According to r²SCAN, Ca2MgPt2 (Immm, orthorhombic) (relaxed using the r2SCAN functional, a the shortest axis and c the longest) has a ρ₀λ product along a (constant mean free path approximation) of 13.1 ×10⁻¹⁶ Ω m², a b-axis ρ₀λ figure of merit in the constant-mean-free-path approximation of 12.8 ×10⁻¹⁶ Ω m², a ρ₀λ product along c (constant mean free path approximation) of 20.2 ×10⁻¹⁶ Ω m² and a resistivity × mean free path (constant MFP, based on direction-averaged conductivity) of 14.7 ×10⁻¹⁶ Ω m². According to DD-RSH-CAM, chromium substituting for silicon in alpha-quartz silicon(IV) oxide (remark: the carriers may be the host's own; a charge may not be stable; this method missed its lab check) has a most positive stable charge of 2 e.